Simulation summary

the reaction CCCHCO* → CHCO* + C2* on Mo(110) / r²SCAN+rVV10//rev-vdW-DF2 (remark: not checked against measurements) / reaction energy for separately adsorbed reactants and products: -0.71 eV
dissociation of adsorbed Ru(CO) into Ru* and CO* on Ru(0001) / rev-vdW-DF2 (remark: this method puts whole depositions too far uphill) / reaction energy for separately adsorbed reactants and products: -0.19 eV
hydroxylated low-cristobalite SiO2(101) with 4.9 non-geminal silanols per nm², etch step (*O)2(*S)SiF + CH3F(g) → (*O)(*S)SiF2 + *OCH3 (CH3F breaking the Si-O back bond; S in place of one of the site's O neighbours), cell area 1.63 nm² / ωB97M-V//r²SCAN+rVV10 (remark: not checked against measurements) / reaction energy from the separated reactants to the product: 0.31 eV